Simulation summary

Ru substituting for Ni at the coincidence interface of NiAl(110) with Ru(0001), one solute atom per 0.93 nm², matched at 8:15 surface cells, rotated by 30°, Ru strained by -0.2% and -2.2%
functional: r2SCAN
remark: not checked against measurements; an idealized interface, with no sites tried inside the Ru
ΔE$_{seg}$ for the lowest-energy segregation site, bulk NiAl substitutional reference (negative = attractive): -0.12 eV

Cu on the Al site at the coincidence interface between NiAl(110) and Ta-terminated TaN(0001) in the WC structure, one impurity atom per 1.51 nm², near-coincidence match of 13:20 surface cells, in-plane rotation 16.1°, misfit accommodated by straining TaN 1.5% and -0.6%
functional: r2SCAN
remark: not checked against measurements; an idealized interface, with no sites tried inside the TaN
ΔE$_{seg}$ for the lowest-energy segregation site, bulk NiAl substitutional reference (negative = attractive): -0.54 eV

Mn substituting for Ni at the Σ9 (221)[1-10] symmetric tilt grain boundary in CsCl-type NiAl, substituting for Ni 1.3 Å from the boundary plane, one solute atom per 0.74 nm²
functional: r2SCAN
remark: not checked against measurements
segregation energy E$_{seg}$ (zero: solute substituting in bulk NiAl, negative: bound): -0.28 eV

substitutional S (for Ni) at the NiAl/wurtzite-AlN (110)/(000-1) coincidence interface, AlN N-terminated, one impurity atom per 0.93 nm², near-coincidence match of 8:11 surface cells, in-plane rotation 12.4°, misfit accommodated by straining AlN 3.7% and -2.7%
functional: RPBE
remark: not checked against measurements; an idealized interface, with no sites tried inside the AlN; the solute relaxes over 1 Å off that site
ΔE$_{seg}$ for the lowest-energy segregation site, bulk NiAl substitutional reference (negative = attractive): -2.96 eV